Calculated properties

Cu2S3SeSnZn in P1
functional: HISS
theoretical widest gap near the Fermi level: 1.919 eV
theoretical gap between filled and empty levels: 1.919 eV

BaCd2K2Te4 in C2/m
functional: HSE06
theoretical smallest direct gap: 2.129 eV

Mg3MnN3 in Cmcm, neutral N vacancy (5-fold site), 28-atom cell, from the pure elements
functional: BEEF-vdW
remark: doubtful: it includes the strain energy of another functional's geometry
defect formation energy: 2.6 eV

BeCd8S4Te6Zn in Pm
functional: PBE0
remark: doubtful: it includes the strain energy of another functional's geometry
energy of mixing from BeCd4S2Te3 and ZnCd4S2Te3 in the R3m structure: -1.559 meV/atom

CoSi4 in P3121, neutral Co-site vacancy, simulation box of 30 atoms
functional: rSCAN
remark: doubtful: the average over energy may be far from the value at the Fermi level itself, and can even change the other way
density of states within about 0.4 eV of the Fermi level: 0.268 states/eV per atom

AuCaZn3 in Cmcm, (110) facet, 20.5 Å thick film
functional: r2SCAN+D3(BJ)-ATM+SOC
remark: doubtful: it includes the strain energy of another functional's geometry
surface energy: 1.0 J/m2

CoNi5Zn6 in Cmmm, (010) facet, 5.8 Å thick film
functional: PET-OMat-S (machine-learned potential)
surface energy: 1.5 J/m2

RhPt3Sb8 in R-3, neutral Pt vacancy, 24-atom cell
functional: r²SCAN
density of states within about 0.4 eV of the Fermi level: 0.389 states/eV per atom

Ga4Ir2RuSr in R-3m, Au incorporated on the Ru sublattice, substitution level 1/4
functional: r2SCAN+rVV10
substitution energy: 1.0 eV

Au8Sn in I4/mmm
functional: BEEF-vdW
remark: doubtful
density of states within about 0.2 eV of the Fermi level: 0.292 states/eV per atom

CoSi2Ta2 in C2/m
functional: r²SCAN
volume: 14 Å³/atom

Cd4ZnHgSe5Te in Cm
functional: r²SCAN
hole mass (harmonic mean over directions): 0.215 m_e
energy of mixing from Cd4Zn2Se5Te and Cd4Hg2Se5Te in the Cm structure: 4.898 meV/atom